DFT results

r2SCAN run on Ba2Cu4USe6 [P2_1/c] finished: electron effective mass = 3.50 m_e
r2SCAN+rVV10 run on KHg5Cl11 [C2/m] finished: electron effective mass = 0.48 m_e
r2SCAN run on Ti2Ni2GaBi [I-42d] finished: electron effective mass = 0.93 m_e
r2SCAN run on CuNbO3Cl [P-1] finished: electron effective mass = 7.50 m_e